DFT results

Compound, Space group, System, Method, Remark, Result
ordered In0.25Ga0.75Se0.75S0.25, Pm, "atomically thin sheet, 1-layer-thick film", r2SCAN+D4, doubtful, E_vac − E_CBM 3.89 eV
Zr5FeZn4, P4/mmm, -, r2SCAN, -, V/N 18.0 Å³/atom
Sr2ZnNAs(100) slab, P21/m, 19.5-Å-thick slab, TM, -, IP 2.15 eV
Mg4IrZn, I4/m, "substitutional Au on the Ir site, sublattice concentration 1/10", HSE06, -, density of states N(E) averaged over approximately EF ± 0.4 eV 0.357 states/eV per atom
HfTaSb2, P21, -, r2SCAN, -, V/N 20.9 Å³/atom
CdGa2O4, P-42m, "neutral H interstitial, pure-element reservoirs, 28-atom supercell", r2SCAN, doubtful, formation enthalpy 0.33 eV
Lu6PS4, Cmcm, -, PBEsol, -, formation energy per atom -1.71 eV per atom
IrNi3Se8, P-3m1, "atomically thin sheet, 2-layer", r2SCAN+D3(BJ), -, density of states N(E) averaged over approximately EF ± 0.2 eV 0.345 states/eV per atom
LiSb3O4Cl2, Amm2, "(110) surface, 7.5 Å film", HISS, -, calculated direct band gap 4.155 eV
YHf2N3, C2/m, "substitutional B on the N site (site 1 of 2), sublattice concentration 1/15", HSE06, doubtful, ΔE_sub 2.31 eV
MgRh3In2, P-3m1, "substitutional Pb on the In site, sublattice concentration 1/12", r2SCAN, -, cell length a 4.490 Å; lattice parameter c 5.486 Å; average distance from the impurity site to the 8 nearest atoms 2.747 Å; relative change in volume per atom 0.576 %
YInSe2(11-20) slab, R3m, 8.1-Å-thick slab, HSE06, -, E_vac − E_CBM 2.74 eV
wolframite-type GaNbO4, -, -, HISS+SOC, -, calculated VBM–CBM gap 5.57 eV
orthorhombic NiGe, Pnma, "(001) surface, 11.5 Å film", r2SCAN, -, electron work function 4.55 eV
Sc2ZrN2, R-3m, "(11-20) surface, 8.0 Å film", PET-OMat-S (machine-learned potential), -, surface energy 1.68 J m-2
Mo2WNi3P3, Amm2, -, LDA, -, density of states N(E) averaged over approximately EF ± 0.4 eV 0.642 states/eV per atom